Calculations on a (011)-oriented surface of arsenic pentaselenide (As₂Se₅) in Fdd2, #43 with r2SCAN+rVV10 (remark: may be polar) yield a surface energy γ of 0.36 J m⁻².

With DFT (r2SCAN), we obtain for the (010) surface of MgFeTi4O10 in Amm2 a surface energy γ of 0.96 J m⁻².

With DFT (r2SCAN), we obtain for the (20-23) surface of ScTe in P63/mmc (remark: perhaps lowered by a distortion) a surface energy γ of 0.69 J m⁻².

With DFT (r2SCAN), we obtain for the Fe₂Sr₂LiN₃(111) surface in C2/c, #15 (remark: may be polar) a surface energy γ of 0.78 J m⁻².

Calculations on the V₂CuTe₄(101̄) surface in Pm, #6 with DFT (r2SCAN) yield a surface energy γ of 0.35 J m⁻².

Calculations on the BiCaO₃(113̄) surface in P2₁/c, #14 with r2SCAN+rVV10 yield a surface energy γ of 0.97 J m⁻².

With DFT (r2SCAN), we obtain for the AlRb₃O₃(111̄) surface in C2/m, #12 a surface energy γ of 0.31 J m⁻².

Calculations on the (001) surface of AgIn3P2Te2 in P-4m2 with r2SCAN+rVV10 yield a surface energy γ of 0.34 J m⁻².

Calculations on the HgAg₂SI₂(010) surface in Cmc2₁, #36 with r2SCAN+rVV10 (remark: perhaps lowered by a distortion) yield a surface energy γ of 0.26 J m⁻².

With DFT (r2SCAN), we obtain for the Cu₃Pd₂Tb(213̄0) surface in P6/mmm, #191 a surface energy γ of 1.64 J m⁻².

With r2SCAN+rVV10, we obtain for the ReGd₂C₂(101) surface in Pnma, #62 a surface energy γ of 1.82 J m⁻².

Calculations on the (001) surface of Co7Ge in Pmm2 with DFT (r2SCAN) yield a surface energy γ of 1.86 J m⁻².

Calculations on the Zr₆ON₂(213) surface in Pnnm, #58 with DFT (r2SCAN) yield a surface energy γ of 2.05 J m⁻².

Calculations on the BiGa₂Sb(101) surface in I4̄2d, #122 with r2SCAN+rVV10 yield a surface energy γ of 0.70 J m⁻².

With DFT (r2SCAN), we obtain for the BeFe₄Dy(112̄3) surface in P6/mmm, #191 a surface energy γ of 2.11 J m⁻².

With DFT (r2SCAN), we obtain for a (001)-oriented surface of shirokshinite (Mg₂NaKSi₄O₁₀F₂) a surface energy γ of 0.23 J m⁻².